compound  space group  theory  shear modulus (Hill average) [GPa]  Young's modulus (Hill average) [GPa]  elastic constant C11 [GPa]  elastic constant C12 [GPa]  elastic constant C13 [GPa]  elastic constant C33 [GPa]
YHfN$_{2}$  R$\bar{3}$m  SevenNet-0 (machine-learned potential)  95.67  242.3  309.7  118.8  107.0  273.3